B on Se's site in Ge4Se3S in P-1 (an ordered alloy, on the 2i site with 3 Ge neighbours at a mean 2.56 Å) was studied in DD-RSH-CAM (remark: this charge state isn't settled), where its shortest B–Se separation, defect charge +3 equals 2.01 Å, its off-center displacement of B (charge state +3) equals 3.16 Å, its shortest B–Se separation, defect charge +1 equals 2.09 Å, its off-center displacement of B (charge state +1) equals 1.28 Å, its shortest B–Ge separation, defect charge -1 equals 2.08 Å and its off-center displacement of B (charge state -1) equals 0.29 Å.
Within DD-RSH-CAM, a substitutional B impurity at the Se site in monoclinic As<sub>2</sub>Se<sub>3</sub> (4e position, CN = 2 (As), average neighbour distance 2.41 Å) is found to have a shortest B–Se separation, defect charge +1 of 2.02 Å, an off-center displacement of B (charge state +1) of 1.84 Å, a shortest B–Se separation, defect charge -1 of 2.01 Å and an off-center displacement of B (charge state -1) of 2.02 Å.
A B interstitial in GeAsSe in Pnna, no. 52 was studied in DD-RSH-CAM, where its shortest B–Se separation, defect charge +3 equals 2.08 Å and its shortest B–Ge separation, defect charge -1 equals 2.08 Å.
Within HSE06 hybrid DFT, a substitutional B impurity at the Se site in cristobalite-like GeSe<sub>2</sub> in I-42d, no. 122 (remark: this charge state isn't settled) is found to have a shortest B–Se separation, defect charge -1 of 1.91 Å, an off-center displacement of B (charge state -1) of 1.31 Å, a shortest B–Se separation, defect charge -3 of 1.83 Å and an off-center displacement of B (charge state -3) of 0.48 Å.
B on Sb's site in orthorhombic Sb2Se3 in Pnma (on the 4c site with 6 Se neighbours at a mean 2.95 Å) was studied in DD-RSH-CAM, where its shortest B–Se separation, defect charge 0 equals 1.96 Å, its off-center displacement of B (charge state 0) equals 1.30 Å, its shortest B–Se separation, defect charge -2 equals 1.92 Å and its off-center displacement of B (charge state -2) equals 1.78 Å.
A B interstitial in cubic ZnSe was studied in HSE06 hybrid DFT, where its shortest B–Se separation, defect charge +3 equals 1.96 Å, its shortest B–Zn separation, defect charge +1 equals 1.93 Å, its shortest B–Se separation, defect charge 0 equals 1.86 Å and its shortest B–Se separation, defect charge -1 equals 1.93 Å.